Computed values

| Formula | Symmetry | Theory | Result |
|---|---|---|---|
| Lu2Zn17 | R-3m | r²SCAN | resistivity times mean free path along worst axis 20.1 ×10⁻¹⁶ Ω m² |
| Rh$_5$NiSc$_2$B$_2$ | P4/mbm, no. 127 | r²SCAN | resistivity times mean free path along worst axis 30.2 ×10⁻¹⁶ Ω m²; spin polarisation of current 44 % |
| La$_4$SiBi$_2$ | I$\bar{4}$2d, no. 122 | r²SCAN+rVV10 | resistivity times mean free path along worst axis 61.4 ×10⁻¹⁶ Ω m²; spin polarisation of current 17 % |
| AuV$_5$ | Cmmm, no. 65 | r²SCAN | resistivity times mean free path along worst axis 19.1 ×10⁻¹⁶ Ω m² |
| ZnAu$_3$Ca$_2$ | Cm, no. 8 | r²SCAN | resistivity times mean free path along worst axis 16.5 ×10⁻¹⁶ Ω m² |
| La2NiRh3Sn4 | P-4m2 | r²SCAN | resistivity times mean free path along worst axis 39.1 ×10⁻¹⁶ Ω m² |
| Ag$_3$Pd$_4$Mg$_2$ | C2/m, no. 12 | r²SCAN | resistivity times mean free path along worst axis 16.9 ×10⁻¹⁶ Ω m² |
| GaPd$_8$Si$_2$ | C2/m, no. 12 | r²SCAN | resistivity times mean free path along worst axis 15.3 ×10⁻¹⁶ Ω m² |